Within HSE, O replacing N neighboring Zn replacing Al in w-AlN (charge +1, spin 1/2, about Cs symmetry, nucleus: N with 3 Al at 1.91 Å and 1 Zn at 2.13 Å, with the most spin) is found to have an integrated p spin density inside the atomic PAW sphere of 0.355 electrons.